DFT results

Crystal & Space group & System & Theory & Remark & Magnetic moment per atom [μB/atom] \\
\hline
Hf$_3$VTe$_8$ (hafnium vanadium telluride) & R$\bar{3}$m, No. 166 & - & HSE06+D3(BJ) & doubtful & 0.12 \\
FeIr2Ni8 & C2/m & (100) surface, 12.3 Å film & HISS & doubtful: the run may have ended in a false, metastable or unconverged electronic or spin state & 1.19 \\